Formula, System, Theory, Remark, Result
H interstitial near the interfaces of a HfO2/SiO2/Si(001) gate stack, "1.6 Å into the amorphous SiO2 from interface 1, the upper (001) face of Si against SiO2, bonded to 1 Si at charge +1, bonded to 1 Si at charge -1, Fermi level at the VBM of Si, against H2 molecules", HISS, one site in one model; not checked against measurements, formation energy of the -1 charge state 1.52 eV
one Cl atom replacing one O atom in amorphous In-Ga-Zn oxide (In:Ga:Zn atomic ratio 1:2:1), "site: O, original neighbors: Zn 1.93 Å, Zn 1.94 Å, Zn 2.01 Å, Ga 2.02 Å, Fermi level: CBM, reference states: ½Cl2 and ½O2", r2SCAN, a learned potential made the glass; not checked against measurements; one site in one model, energy required to form the defect in charge state +1 0.51 eV
H atom adsorbed on Ru(0001) at a N precoverage of 5.9 nm⁻², slab cell with a surface area of 1.02 nm², r²SCAN+rVV10//rev-vdW-DF2, the same calculation in rev-vdW-DF2 missed its lab check on clean surfaces, "H2(g)-referenced formation energy -0.54 eV; E_ads − E_ads(clean surface), positive if weaker 0.19 eV"
CH2NC adsorbed on Ir(111), -, RPBE//rev-vdW-DF2, the same calculation in rev-vdW-DF2 missed its lab check, "ΔE_form with CH4, NH3 and H2 gases as the energy reference 3.55 eV"